r²SCAN+U gives Cl6MgNpTl [P-31c] a convex hull distance ΔE_hull of 55 meV per atom and a D_calc of 3.97 g/cm3.